Calculated properties

Hf4GaAsN2 [No. 187], (11-20)-oriented surface, 6.6 Å film; r2SCAN+SOC; WF: 3.5 eV
Pd-In compound PdIn, (001)-oriented film, about 10 Å thick; HSE06; WF: 4.3 eV
Sc-Rh-In compound Sc5RhIn4 [No. 123], (110)-oriented surface, 8.9 Å film; LDA; WF: 3.6 eV
ThCr2Si2-type RbCo2Se2 [I4/mmm], (101) surface, 11.0 Å film; r2SCAN+rVV10; WF: 4.2 eV
Zr8NO2, (10-10) film, about 12 Å thick (on the ordered crystal's own axes), with S for the outermost O; PBEsol; WF: 3.3 eV
La-Ag-Al compound La4AgAl [No. 123], (110)-oriented surface, 10.9 Å film; HSE06; WF: 3.0 eV
La-Ag-Sn compound La4Ag3Sn [No. 139], (100)-oriented surface, 10.8 Å film; HSE06; WF: 3.0 eV
Ca-Pd-Au compound Ca2PdAu [No. 11], (010)-oriented surface, 4.5 Å film; WC; WF: 2.7 eV
Pd-Cu-In compound Pd8Cu2In [No. 12], (100)-oriented surface, 13.2 Å film; r2SCAN+SOC; WF: 4.8 eV
La-Co-Ni compound La3Co2Ni4 [No. 12], (010)-oriented surface, 4.0 Å film; r²SCAN; WF: 3.2 eV
Pd-Ni-In compound PdNiIn3 [No. 164], (10-10)-oriented surface, 7.7 Å film; HSEsol; WF: 4.4 eV
Y3ScAg2 [P4/mmm], (110) surface, 10.1 Å film; LDA; WF: 2.7 eV
Y-Pt-In compound Y4PtIn3, (110)-oriented film, about 10 Å thick (on the ordered crystal's own axes), with La for the outermost Y; r²SCAN; WF: 2.6 eV
lanthanum iridium arsenide LaIrAs2 [No. 166], (11-20)-oriented surface, 10.2 Å film; GAM; WF: 3.5 eV
La-Au compound LaAu, (001)-oriented film, about 9 Å thick, with Ag for the outermost Au; HSE06 (remark: doubtful: this k-mesh is coarse for a metal); WF: 2.9 eV
NbV2 [P63/mmc], (10-10) surface, 8.7 Å film; WC; WF: 3.6 eV
Au2SnBi [Pmmn], (100) surface, 11.0 Å film; BLYP; WF: 4.1 eV
YRh2Zn4 [P42/mnm], (100) surface, 7.4 Å film; PBEsol; WF: 4.1 eV
iridium nickel oxide IrNiO4, (010)-oriented film, about 12 Å thick ({110} on the underlying tetragonal axes), with S for the outermost O; vdW-DF-C09; WF: 5.7 eV
Ti-Au-Zn compound TiAuZn2, (110)-oriented film, about 9 Å thick, with Cd for the outermost Zn; vdW-DF2; WF: 4.8 eV
Mg-Ta-Rh compound MgTa4Rh5 [No. 123], (110)-oriented surface, 8.2 Å film; r2SCAN+SOC; WF: 4.5 eV
scandium manganese germanide Sc2MnGe2 [No. 127], (100)-oriented surface, 6.5 Å film; HISS (remark: not the ground state); WF: 3.3 eV
Pt-Sn compound Pt5Sn [No. 12], (100)-oriented surface, 16.7 Å film; r2SCAN+SOC; WF: 5.1 eV
niobium selenide Nb5Se2 [No. 139], two-dimensional (2D) nanosheet, 2 layers; rVV10; WF: 4.2 eV
YPd2Au8 [C2/m], (100) surface, 21.6 Å film; r2SCAN+rVV10+SOC; WF: 4.8 eV
hafnium zirconium nitride Hf2ZrN [No. 65], (100)-oriented surface, 9.6 Å film; HSE06; WF: 4.2 eV
Hf2Zr7 [P-62m], (10-10) surface, 14.9 Å film; r2SCAN+SOC; WF: 4.2 eV
Y-Sc-Rh-Pt compound YScRhPt [No. 99], (110)-oriented surface, 11.7 Å film; r2SCAN+SOC; WF: 3.6 eV
MgLa2P2, (100) film, about 12 Å thick (on the ordered crystal's own axes); PBEsol+SOC; WF: 2.9 eV
Ag-In compound AgIn5, (110)-oriented film, about 9 Å thick, with Ga for the outermost In; HSE06; WF: 4.3 eV
Mo-Ru-Cu-Al compound Mo2Ru4CuAl [No. 166], (11-20)-oriented surface, 8.5 Å film; r2SCAN+D3(BJ)+SOC; WF: 4.8 eV
MoSi2-type Au2Al [I4/mmm], (101) surface, 12.4 Å film; MS0; WF: 4.8 eV